Computed values

r2SCAN+rVV10, without spin-orbit coupling, averaged at 300 K, over all directions predicts that Sr$_2$SiS$_4$ (space group P2$_1$/m) has an average hole effective mass of 1.15 m0.

r²SCAN predicts that BaYCl$_5$ (space group C2/c) has a net spin moment of 0.00 μB per atom.

r2SCAN+rVV10 gives the (1 0 0) face of tetragonal spinel LiZnNbO$_4$ (atoms: as cut) an ionization energy (IE) calculated with a semilocal XC functional of 7.18 eV and an electron affinity (semilocal DFT) of 3.76 eV.

r2SCAN+rVV10 gives HoH$_2$I (space group R-3m) (remark: 4f moments left out) a net spin moment of 0.00 μB per atom.